Computed values

[LDA] tetragonal IrIn2O6 (P42/mnm), (001) slab, 9.8 Å thick film: magnetic moment = 0.0 μB/atom
[r2SCAN+SOC] Sc4Ir7Ge6 (Im-3m), W substituting for Sc, 1 in 8: D(E) averaged from about 0.4 eV below to about 0.4 eV above E_F = 0.424 states/eV per atom
[HSE06] tetragonal ordered In0.75Ga0.25As (P-4m2), substitutional Zn on the In site (Zn_In) (site 3 of 3), 1 out of 12 (remark: doubtful): total spin magnetic moment of the cell = 0.000 Bohr magnetons, largest atomic spin magnetic moment = 0.000 Bohr magnetons
[PBEsol] Co2PtNi4 (Imm2): formation energy = 0.0 eV/atom
[PET-OMAD-S (machine-learned potential)] monoclinic V2W2BC3 (Cm): G_VRH = 126.0 GPa, polycrystalline Young's modulus (Hill) = 334.3 GPa, frequency of the highest optical mode at Γ in the computed cell = 663.3 cm⁻¹, Poisson's ratio (Hill) = 0.327, polycrystalline longitudinal elastic wave velocity v_l = 6.528 km/s, isotropic aggregate V_S = 3.309 km/s
[WC] monoclinic Mo3VS4Te4 (Pm), substitutional Cl on the Te site (Cl_Te) (site 3 of 4), 1 out of 8: D(E) averaged from about 0.4 eV below to about 0.4 eV above E_F = 0.481 states/eV per atom
[PBEsol+SOC] beta-USi2 (P6/mmm), (11-20) surface, 4.0 Å film: calculated band-gap energy = 0.0 eV
[r²SCAN] ZrTiPd (I4mm), Hf substituting for Ti, 1 in 9: lattice constant a = 3.205 Å, c-axis length = 10.63 Å, avg. dopant–NN distance (13 neighbors) = 3.035 Å, relative change in volume per atom = 1.020 %
[LDA] tetragonal Rb2TiCl4Br2 (I4/mmm), (101) slab, 11.7 Å thick film: ionization potential (IP) = 6.6 eV
[CAM-B3LYP] orthorhombic ordered Sc0.75In0.25N (Cmmm), neutral In-on-Sc antisite defect (In_Sc) (site 3 of 3), 32-atom simulation cell: calculated maximum bandgap in the neighbourhood of the Fermi energy = 5.037 eV, calculated ε(lowest unoccupied) − ε(highest occupied) = 5.037 eV
[r2SCAN+D3(BJ)] Y3CuO6 (P-1): calculated band-gap energy = 1.2 eV
[HISS] monoclinic Pt7Ag4 (C2/m), (001) slab, 13.4 Å thick film (remark: doubtful: it includes the strain energy of another functional's geometry): E_surf = 1.6 J/m2
[PET-MAD-S 1.6 (machine-learned potential)] orthorhombic Sc2Pt2Ga (Immm), substitutional Si on the Ga site (Si_Ga), 1 out of 6: substitution energy = 0.0 eV
[SevenNet-l3i5 (machine-learned potential)] hexagonal Ti4SnN2O (P-6m2) (remark: without LO-TO splitting): highest phonon wavenumber at q = 0 (without LO–TO splitting) = 532 cm⁻¹
[HSE06] triclinic Ag3Cu3P2S8 (P1): lattice constant a = 6.296 Å, unit cell dimension b = 6.428 Å, c-axis length = 7.756 Å
[PBEsol] tetragonal Nb2Mo3 (P4/mmm): lowest zone-center optical phonon frequency (negative if imaginary) = 55.76 cm⁻¹
[r2SCAN+SOC] hexagonal ThPtIn (P-62m) (remark: doubtful: it includes the strain energy of another functional's geometry): formation energy = -1.1 eV/atom
[mBEEF] tetragonal Hf2MoRu (P4/mmm) (remark: doubtful: it includes the strain energy of another functional's geometry): formation energy = -0.4 eV/atom
[r²SCAN] Co2Ga2Sn (P-3m1): D(E) averaged from about 0.4 eV below to about 0.4 eV above E_F = 0.705 states/eV per atom
[HSE06] tetragonal silver zinc tin sulfide (I-42m), substitutional Au on the Ag site (Au_Ag), 1 out of 8: calculated maximum bandgap in the neighbourhood of the Fermi energy = 1.542 eV, calculated ε(lowest unoccupied) − ε(highest occupied) = 1.542 eV
[HSE06] triclinic Cs2Rb2AgAu3S2Se2 (P1) (remark: doubtful: the cells may differ in a second way, such as a distortion that only some of them made, so their differences needn't come from the stated change): ΔH_mix relative to CsRbAg2SSe (Amm2) and CsRbAu2SSe (Amm2) = -5.774 meV per atom
[PBEsol] Zr3O, film, in (11-20) orientation,, thickness: approx. 11 Å: vacuum work function = 3.4 eV
[r²SCAN] TiNiAl2 (Cmcm), (001) surface, 6.2 Å film: vacuum work function = 4.0 eV
[HSE06] ScAgZn2 (F-43m), (110) surface, 11.3 Å film: vacuum work function = 4.0 eV
[r²SCAN] tetragonal YGa2Sb (P4/mmm), neutral Y vacancy (V_Y), 32-atom simulation cell: D(E) averaged from about 0.4 eV below to about 0.4 eV above E_F = 0.429 states/eV per atom
[SevenNet-0 (machine-learned potential)] monoclinic Co2PdPtNi8 (C2/m): G_VRH = 66.44 GPa, polycrystalline Young's modulus (Hill) = 182.9 GPa, frequency of the highest optical mode at Γ in the computed cell = 282.5 cm⁻¹, ΔH_mix relative to CoPdNi4 (Cmmm) and CoPtNi4 (Cmmm) = -1.946 meV per atom, Poisson's ratio (Hill) = 0.377, polycrystalline longitudinal elastic wave velocity v_l = 5.643 km/s
[HSE06] LaAuAgGe2 (I-4m2): D(E) averaged from about 0.2 eV below to about 0.2 eV above E_F = 0.220 states/eV per atom
[r²SCAN] Ag2Cu7 (I4/mmm), (110) surface, 7.7 Å film: nearest-neighbor distance averaged over all atoms = 2.470 Å, slab thickness between the outermost nuclei = 6.202 Å, shortest nearest-neighbor distance = 2.395 Å
[HSE12] orthorhombic Rh3In (Pmmn), (100) slab, 9.0 Å thick film: calculated band-gap energy = 0.0 eV
[rVV10] monoclinic PtBr2I2 (C2/m): calculated ε(lowest unoccupied) − ε(highest occupied) = 0.050 eV
[HISS] orthorhombic NbMoSe3Te (Pmn21), 2D sheet, N = 2 layers (remark: doubtful): vacuum work function = 5.9 eV
[PBEsol] YLuO3 (R3c), neutral Lu vacancy, 30-atom cell: calculated maximum bandgap in the neighbourhood of the Fermi energy = 3.927 eV, calculated ε(lowest unoccupied) − ε(highest occupied) = 0.026 eV